Computed values

We ran transition-state theory on rev-vdW-DF2//r2SCAN+rVV10 (no better than guessing on published processes) on the initial uptake of (2,4-dimethylpentadienyl)(ethylcyclopentadienyl)ruthenium with no inhibitor on bare cubic TaN(100), distorted versus amorphous SiO2 with 4.1 OH per nm² (precursor gas at 10 Pa) (remark: this method missed its lab check on sticking probabilities; first steps on ideal surfaces, not a film's selectivity; one patch of a glass that a learned potential made; the limits are for a further step that takes 1 s or no time; the slab has a lower form; this approach missed its lab check on selectivity; uptake on SiO2 is rough; uptake on TaN(100) may be too high) and found that its lower bound on log₁₀(r_TaN(100)/r_SiO2) at 150 °C is 0.1 and its upper bound of the log10 uptake-rate ratio of TaN(100) to SiO2 at 150 °C is 9.6.